First-principles data

We ran DFT-PBEsol on PbInPt5Cu5 (Pmm2, orthorhombic) (2 + 2 superlattice) and found that its density of states within about 0.4 eV of the Fermi energy is 0.424 states/eV per atom.
When silver aluminium sulfide (P3m1, trigonal) is calculated with DFT-PBEsol, the hole effective mass (harmonic mean over directions) is 0.692 m_e.
When a sheet of SnZnS2 is calculated with r2SCAN+rVV10, the ΔE_f is -0.55 eV per atom.
When Ir2CoSi2 (P-3m1, trigonal) is calculated with DFT-PBEsol, the ΔE_f is -0.62 eV per atom.
We ran DFT-PBEsol on ZrHfTeSe (Pm, monoclinic) (2 + 2 superlattice) and found that its cell volume per atom is 21.6 Å³/atom.
When PbSnPd6 (R-3m, rhombohedral) (2 + 2 superlattice) is calculated with vdW-DF3-opt2, the calculated band gap is 0.00 eV.
We ran DFT (LDA) on Ti2CdSi (R-3m, rhombohedral) and found that its ΔE_f is -0.14 eV per atom.
We ran DFT-r2SCAN on MoWIrCo (P4/mmm) (1 + 1 superlattice) and found that its ΔE_f is -0.06 eV per atom.